Calculated properties

amorphous SiO2 with 4.1 OH per 100 Å² of surface, reaction O-H* + AlMe3 → O-AlMe2* + CH4 (AlMe3 = trimethylaluminium) at a full inhibitor layer of acetic acid (bound by AcOH + OH* → C2H3O2* + H2O; 3.4 per nm²), 1.45 nm² slab cell, gas phase at 10 Pa by transition-state theory on r2SCAN+rVV10 (remark: not checked against measurements; one patch of a glass that a learned potential made; the slab has a lower form; with estimated vibrations) → Arrhenius activation energy for reaction from the adsorbed state (250 °C) 1.03 eV, log₁₀ of the Arrhenius prefactor for the surface reaction starting from the adsorbed state, in s⁻¹, at 250 °C 13.1, decadic logarithm of the rate coefficient in s⁻¹ for reaction out of the adsorbed state at 250 °C 3.2, log10(k_rev/s⁻¹) at 250 °C -12.6, −kB d ln k_des/d(1/T) of the gaseous product at 250 °C 0.06 eV, log10 of the frequency factor for desorption of the gaseous product in s⁻¹ at 250 °C 12.9